Calculated properties

We ran HISS on Gd substituting for Ra in Ra2VNbO6 [I4/mmm] (1 in 6) (remark: not the ground state) and found that its M_tot per cell is 13.54 μB and its largest atomic spin magnetic moment is 6.999 μB.
When an As_S center (site 4 of 4) in RbIn5S8 [#12] (1 in 16) is calculated with r2SCAN+rVV10, the M_tot per cell is 1 μB and the largest atomic spin magnetic moment is 0.378 μB.
We ran r²SCAN on a neutral H_i center in CsNaHgS2 [#12] (30-atom cell) and found that its M_tot per cell is 1 μB and its largest atomic spin magnetic moment is 0.267 μB.
We ran rVV10 on a Cl_O center in AgNCO [#63] (8.33% Cl) (remark: doubtful) and found that its M_tot per cell is 0.270 μB and its largest atomic spin magnetic moment is 0.044 μB.